First-principles data

1. FePt3Ni4 (Immm), (010) surface, 9.4 Å film: DFT-PBEsol magnetic moment 0.86 μB/atom
2. SmCo2Ge2 (I4/mmm): PBEsol+SOC magnetic moment 1.15 μB/atom
3. Fe2O3 (R-3c), (0001) surface, 6.6 Å film: DFT (LDA) magnetic moment 0.93 μB/atom
4. FeRh5Ga4 (P4/mmm), (1 1 0) surface plane, slab thickness = 8.4 Å: r²SCAN+rVV10 magnetic moment 0.44 μB/atom
5. GdZnPO (R-3m), (11-20) surface plane, slab thickness = 3.9 Å: DFT-PBEsol magnetic moment 1.75 μB/atom
6. RhAg2F8 (C2/m), (0 0 1) surface plane, slab thickness = 8.7 Å: DFT-r2SCAN magnetic moment 0.25 μB/atom
7. FePt5 (P4/mmm): DFT-r2SCAN magnetic moment 0.73 μB/atom
8. Fe2Pt2PdNi3 (C2/m): DFT-HSE06 magnetic moment 1.37 μB/atom
9. FeCo3Pd3 (Imm2), (1 0 0) surface plane, slab thickness = 5.3 Å: DFT-r2SCAN magnetic moment 1.42 μB/atom
10. HfV2SnS8 (Pm): rVV10 magnetic moment 0.16 μB/atom
11. Ti3Ag2Al (P4/mmm): r²SCAN+rVV10 magnetic moment 0.46 μB/atom
12. CrRh3 (P6_3/mmc), (0001) surface plane, slab thickness = 4.2 Å: mBEEF (remark: doubtful) magnetic moment 0.36 μB/atom
13. CmAs, slab cut parallel to the (001) plane, thickness ≈ 12 Å, Sn substituted for the outermost Cm: DFT-PBEsol magnetic moment 1.72 μB/atom
14. Sc4V3FeO12 (P-1): DFT-r2SCAN magnetic moment 0.52 μB/atom
15. CuZnP2O7 (C2/c): DFT-PBEsol magnetic moment 0.09 μB/atom
16. TiAlIr2Co4 (Pmm2): DFT-r2SCAN magnetic moment 0.74 μB/atom